{"formula": "Be₃Hg₃SeTe₅", "sg": "P3m1", "case": "-1% [0001] uniaxial strain", "xc": "MN12-SX", "calculated band gap [eV]": 0.48}
{"formula": "Ru₅W₂", "sg": "R3̄m", "case": "+1.2% equibiaxial strain in (0001)", "xc": "r²SCAN", "calculated band gap [eV]": 0.00}
{"formula": "CaINSr", "sg": "P3̄m1", "case": "ordered, space group P3m1, 50% unlike pairs", "xc": "PBEsol", "calculated band gap [eV]": 2.01}
{"formula": "Ga₂Ir₃Ti₅", "sg": "P3m1", "case": "at the lattice parameters of Ti₅Cu₃Ga₂", "xc": "HSE06", "calculated band gap [eV]": 0.00}
{"formula": "Ge₂NiRu", "sg": "P2₁/m", "xc": "r²SCAN", "calculated band gap [eV]": 0.00}
{"formula": "C₅Si₂Ti₂W", "sg": "P3m1", "xc": "HSE12s", "calculated band gap [eV]": 0.00}
{"formula": "Ni5BiIn9", "sg": "P31m", "xc": "HSE06", "calculated band gap [eV]": 0.00}
{"formula": "SbSeBr", "sg": "P63mc", "xc": "QSGW", "calculated band gap [eV]": 1.87, "measured": "SbSeBr (SbSI type, Pnma): band gap = 1.84 eV"}
{"formula": "AlIn₅P₆", "sg": "Pm", "case": "at the lattice parameters of In₅AlAs₆", "xc": "vdW-DF", "calculated band gap [eV]": 0.48}
{"formula": "Pt2Cu2Al", "sg": "R-3m", "xc": "HSE06", "calculated band gap [eV]": 0.00}
{"formula": "Au₄K₄SiSn", "sg": "C2", "xc": "HSE06", "calculated band gap [eV]": 0.00}
{"formula": "CdPb₄Te₅", "sg": "I4/mmm", "case": "+1% equibiaxial strain in (001)", "xc": "r²SCAN", "calculated band gap [eV]": 0.49}
{"formula": "potassium uranate", "sg": "I4/mmm", "case": "(100)-plane biaxial strain: +3%, cell clamped out of plane", "xc": "DSH", "calculated band gap [eV]": 6.23}
{"formula": "CdHf₄Pt₄Zn₃", "sg": "P1̄", "xc": "PBEsol", "calculated band gap [eV]": 0.00}
{"formula": "Ni5Si", "sg": "Cmmm", "case": "spins ferromagnetic", "xc": "PBEsol+SOC", "calculated band gap [eV]": 0.00}
{"formula": "MgNa₂S₄Sn", "sg": "I4̄", "xc": "MGGAC", "calculated band gap [eV]": 3.58}